Relaxed structures from a DFT study of the reaction CH3OH* → CH3* + OH* on Rh(211) precovered with 1.7 hfac per nm²

They can include metastable forms and reference structures, such as a clean host or a free molecule. Learned potentials proposed many of the starting structures, and made any amorphous part.

A slab (C15F18H3O6Rh120), relaxed in rev-vdW-DF2 with the first 60 atoms held:
162
Lattice="13.4753 0 0 -2.6951 13.2031 0 0 0 27.5" pbc="T T F"
Rh 6.738 0 6
Rh -0.27 1.32 6
Rh 6.199 2.641 6
Rh -0.808 3.961 6
Rh 5.66 5.281 6
Rh -1.347 6.601 6
Rh 5.121 7.922 6
Rh -1.887 9.242 6
Rh 4.582 10.562 6
Rh -2.426 11.883 6
Rh 2.156 0.44 6.778
Rh 8.624 1.76 6.778
Rh 1.617 3.081 6.778
Rh 8.085 4.401 6.778
Rh 1.078 5.721 6.778
Rh 7.546 7.042 6.778
Rh 0.539 8.362 6.778
Rh 7.007 9.682 6.778
Rh 0 11.002 6.778
Rh 6.468 12.323 6.778
Rh 11.05 0.88 7.556
Rh 4.043 2.2 7.556
Rh 10.511 3.521 7.556
Rh 3.504 4.841 7.556
Rh 9.972 6.161 7.556
Rh 2.965 7.482 7.556
Rh 9.433 8.802 7.556
Rh 2.426 10.122 7.556
Rh 8.894 11.443 7.556
Rh 1.887 12.763 7.556
Rh 0 0 8.334
Rh 6.468 1.32 8.334
Rh -0.539 2.641 8.334
Rh 5.929 3.961 8.334
Rh -1.078 5.281 8.334
Rh 5.39 6.601 8.334
Rh -1.617 7.922 8.334
Rh 4.851 9.242 8.334
Rh -2.156 10.562 8.334
Rh 4.312 11.883 8.334
Rh 8.894 0.44 9.112
Rh 1.887 1.76 9.112
Rh 8.355 3.081 9.112
Rh 1.347 4.401 9.112
Rh 7.816 5.721 9.112
Rh 0.808 7.042 9.112
Rh 7.277 8.362 9.112
Rh 0.27 9.682 9.112
Rh 6.738 11.002 9.112
Rh -0.269 12.323 9.112
Rh 4.312 0.88 9.89
Rh 10.78 2.2 9.89
Rh 3.773 3.521 9.89
Rh 10.241 4.841 9.89
Rh 3.234 6.161 9.89
Rh 9.702 7.482 9.89
Rh 2.695 8.802 9.89
Rh 9.163 10.122 9.89
Rh 2.156 11.443 9.89
Rh 8.624 12.763 9.89
Rh 13.189 1.316 10.646
Rh 6.172 2.634 10.646
Rh 5.64 5.281 10.645
Rh 11.569 9.241 10.649
Rh 12.649 3.958 10.653
Rh 12.102 6.598 10.652
Rh 5.101 7.922 10.654
Rh 4.553 10.558 10.663
Rh 11.031 11.875 10.654
Rh 4.022 13.195 10.652
Rh 2.13 0.429 11.419
Rh 8.595 1.755 11.4
Rh 1.604 3.072 11.386
Rh 8.056 4.391 11.4
Rh 1.055 5.72 11.395
Rh 7.528 7.036 11.387
Rh 0.511 8.359 11.4
Rh 6.979 9.683 11.399
Rh -0.024 11.003 11.423
Rh 6.444 12.319 11.39
Rh 11.051 0.888 12.179
Rh 4.051 2.204 12.22
Rh 10.516 3.514 12.206
Rh 3.508 4.842 12.177
Rh 9.973 6.129 12.214
Rh 2.97 7.488 12.214
Rh 9.431 8.8 12.183
Rh 8.894 11.468 12.212
Rh 1.885 12.751 12.195
Rh 2.427 10.11 12.252
Rh 13.471 0.008 13.005
Rh 6.48 1.322 13.014
Rh -0.523 2.637 13.01
Rh 5.926 3.97 13.006
Rh -1.069 5.271 13.027
Rh 5.403 6.613 13.009
Rh 11.84 7.914 13.023
Rh 4.859 9.246 13.034
Rh -2.157 10.56 13.024
Rh 4.322 11.878 13.028
Rh 8.865 0.422 13.683
Rh 1.905 1.786 13.691
Rh 8.316 3.091 13.689
Rh 1.314 4.383 13.677
Rh 7.801 5.727 13.691
Rh 0.758 7.038 13.686
Rh 7.263 8.361 13.688
Rh 0.234 9.642 13.687
Rh 6.748 11.012 13.702
Rh -0.301 12.333 13.753
Rh 4.325 0.881 14.444
Rh 9.642 7.489 14.419
Rh 9.122 10.09 14.42
Rh 10.727 2.175 14.458
Rh 3.741 3.533 14.468
Rh 10.215 4.845 14.465
Rh 3.187 6.129 14.451
Rh 2.647 8.77 14.48
Rh 2.088 11.425 14.518
Rh 8.592 12.76 14.49
O -0.799 12.217 15.805
O 11.7 0.28 16.321
C 11.497 1.594 16.337
O 4.27 4.238 16.272
C 4.015 5.54 16.307
O 4.662 0.502 16.374
C 2.303 12.428 16.427
F 0.39 1.845 16.503
C 10.112 2.072 16.516
O 9.987 4.499 16.509
F 6.37 5.89 16.474
C 2.611 5.951 16.514
O 2.397 8.367 16.533
C 1.331 11.331 16.529
C -0.087 11.609 16.629
F 4.615 13.004 16.576
F 12.685 3.677 16.655
F 5.109 7.666 16.654
H 9.435 1.253 16.785
H 1.979 5.097 16.782
C 12.693 2.352 16.938
C 9.653 3.368 16.947
C 5.177 6.342 16.917
C 2.106 7.215 16.959
F 4.09 10.922 17.009
H 1.674 10.467 17.109
C 3.663 12.201 17.11
F 7.361 2.984 17.388
F -0.22 7.043 17.366
F -1.291 9.815 17.579
C -0.86 11.073 17.86
C 8.515 3.361 17.998
C 0.973 7.165 18.008
F -1.927 11.834 18.132
F 12.671 2.229 18.288
F 5.163 6.196 18.266
F 3.574 12.501 18.427
F 8.336 4.569 18.542
F 0.946 8.286 18.746
F 1.101 6.111 18.84
F 8.769 2.474 18.986
F -0.075 11.018 18.953
